Calculated properties

With r2SCAN-D4//ωB97X-D3(BJ), we obtain for the gas-phase dissociative ionization e⁻ + AlCl(SMe) → AlCl + SMe⁺ + 2 e⁻ (remark: not checked against measurements) a thermochemical threshold energy at 0 K of 11.11 eV.

Calculations on Sb on In's site in ZnInGaO4 (R3m) with r2SCAN yield a Bader charge of the Sb atom (defect charge +2) of 3.02 e.

Calculations on Sn replacing Ga (SnGa) in GaAl₇N₈ (Cm) (an ordered alloy) with r2SCAN yield a unpaired electrons (charge +1) of 0.0, a unpaired electrons (charge 0) of 1 and a unpaired electrons (charge -1) of 0.0.

With LAK on r2SCAN geometries, we obtain for a Ga atom (bonded to 4 O at 1.83 to 1.87 Å) in amorphous indium gallium zinc oxide with an atomic ratio of In:Ga:Zn = 2:1:1 (defect-free, quenched sample 2) (remark: such values missed their lab check; a learned potential made the glass) a quadrupole coupling C_Q of ⁷¹Ga of -11.5 MHz.

With BEEF-vdW on rescaled rev-vdW-DF2 geometries, we obtain for subsurface F_i beneath Ni/Si-terminated NiSi(111) (axes b < a < c, the most weakly bound atom of an adsorbed layer of 10.4 F atoms/nm² (8 per cell), with the others left on the surface, most stable site 2.15 to 4.3 Å deep) (remark: the same calculation in rev-vdW-DF2 missed its lab check on pure metals; a host atom moved far off its site; reference state: metastable, as a structure with a displaced host atom lies lower) an energy relative to F on the surface of 2.53 eV.

With r2SCAN+rVV10, we obtain for the reaction O-H* + InCp → O-In* + CpH (InCp = (cyclopentadienyl)indium) on non-crystalline SiO₂ with 4.1 surface OH groups per square nanometer (1.45 nm² cell) (remark: one patch of a glass that a learned potential made; the slab has a lower form) a Bader charge of the reacting H atom at the transition state of 0.48 e and a Bader charge of the reacting In atom at the transition state of 0.72 e.

With rev-vdW-DF2, we obtain for CH2NH adsorbed on Al/Rh-terminated RhAl(110) a zero-point energy change on adsorption of 0.06 eV, a net Bader charge on the adsorbate of -0.75 e, a work function change on adsorption (one adsorbate per 1.01 nm²) of -0.42 eV and a highest harmonic wavenumber of the adsorbate of 3337 cm-1.

With harmonic transition-state theory on optB88-vdW//rev-vdW-DF2, we obtain for the reaction Mo(CH₂CHCH₂)* + H* → Mo* + CH₃CHCH₂* on Mo(111) (remark: the same calculation in rev-vdW-DF2 missed its lab check on barriers; the saddle is only one stage's, and another may be higher; DFT didn't follow the whole path; the saddle is mainly another motion than the bond's breaking) a log10 of the forward rate constant in s⁻¹ (200 °C, per site at unit coverages) of 0.0, a log10 of the forward rate constant in s⁻¹ (300 °C, per site at unit coverages) of 2.4, a log10 of the forward rate constant in s⁻¹ (400 °C, per site at unit coverages) of 4.1 and a log10 of the backward rate constant in s⁻¹ (300 °C, per site at unit coverages) of 7.8.

With HSE06 on r2SCAN geometries, we obtain for Ga-site-doped GaAs (F-43m) with 6.9×10²⁰ Cd atoms per cm³ (3.12% of that sublattice) (periodic array of neutral dopants, at the undoped r2SCAN lattice, no spin-orbit coupling) (remark: not checked against measurements) an energy of the conduction valley at L relative to the band edge (undoped host) of 0.411 eV and a change on doping in the energy of the conduction valley at L relative to the band edge of 0.014 eV.

With r2SCAN, we obtain for tungsten (Im3̄m) (in shear on (112) along [11-1], other stresses relaxed) (remark: past the first instability in r2SCAN) a shortest W-W distance (among the unstrained crystal's neighbours, at the highest stress) of 2.66 Å and a longest W-W distance (among the unstrained crystal's neighbours, at the highest stress) of 3.50 Å.

With PBEsol, we obtain for Si at the (10-11)[1-210] symmetric tilt grain boundary in hcp Ru (one solute atom per 0.66 nm²) (remark: only its sign in r2SCAN was checked against measurements) a Rice-Wang change in the work of separation per solute atom (negative if embrittling) (solute at its most stable site on either fracture surface) of -0.63 eV.

With binary-encounter-Bethe (BEB) theory on Hartree-Fock orbitals with an ωB97M-V threshold, we obtain for gaseous SiF(NH2)3 (name: triaminofluorosilane) (remark: not checked against measurements) an electron-impact ionization rate coefficient (Maxwellian electrons, kT = 2 eV) of 2.1e-16 m³/s, an electron-impact ionization rate coefficient (Maxwellian electrons, kT = 3 eV) of 1.7e-15 m³/s, an electron-impact ionization rate coefficient (Maxwellian electrons, kT = 5 eV) of 1.1e-14 m³/s and an electron-impact ionization rate coefficient (Maxwellian electrons, kT = 10 eV) of 6.4e-14 m³/s.

Calculations on the reaction MoFCl₄(g) → MoCl₄(g) + F(g) with B2GP-PLYP-D3(BJ)//ωB97X-D3(BJ) (remark: not checked against measurements) yield a bond dissociation energy at 0 K of 3.38 eV.

Calculations on As-site-doped GaAs (F-43m) with 3.4×10²⁰ S atoms per cm³ (1.56% of that sublattice) (periodic array of neutral dopants, at the undoped r2SCAN lattice, no spin-orbit coupling) with TASK on r2SCAN geometries (remark: the same calculation in HSE06 missed its lab check; the Fermi level is uncertain; the sampled k-points may miss some valleys) yield a Fermi level above the valence band edge of 2.069 eV and a rise of the absorption edge of 0.579 eV.

Calculations on a substitutional Cu dopant (CuC) in carbon (Fd3̄m) (charge -1, 2 unpaired electrons) with r2SCAN (remark: rough, as its spin state depends on the k-points) yield an on-site force constant of Cu (softest direction) of 28.8 eV/Å², an on-site force constant of Cu (intermediate direction) of 30.0 eV/Å² and an on-site force constant of Cu (stiffest direction) of 42.5 eV/Å².

With DD-PBE0 on HSE06 geometries, we obtain for the Fe–vacancy complex (FeGa–VGa) in wurtzite gallium nitride (P6₃mc) (charge -3, spin 5/2, about C1 symmetry, nucleus: Ga with 4 N at 1.92 to 1.96 Å, 3.2 Å from the atom with the most spin, the higher in isotropic coupling's size of 2 such) (remark: the isotropic part lacks core polarization) an isotropic ⁶⁹Ga hyperfine coupling a of 8.42 MHz and an axial ⁶⁹Ga hyperfine coupling b (A∥ = a + 2b) of 0.80 MHz.